Simulation summary

(2×1)-reconstructed Si(100) surface with each dimer atom capped by a single H, band of the N-C stretch of CH3 bonded to N (mixed with the C-C stretch of CH3 bonded to C; 2 modes per cell) at the reacting site after the step Si-H* + Hf(NEtMe)4 → Si-Hf(NEtMe)3* + HNEtMe, cell area 1.2 nm² by PBEsol (remark: not checked against measurements; the product may have lower forms; rough, from few k-points) → infrared intensity (per cell, summed over both in-plane directions) 150 km/mol
α-cristobalite SiO2(101) with 4.9 F per nm², band of the Si-F stretch of F bonded to Si (mixed with the motion of the slab's own bonds; 8 modes per cell), 1.6 nm² cell by PBEsol (remark: not checked against measurements) → infrared intensity (per cell, field normal to the surface) 530 km/mol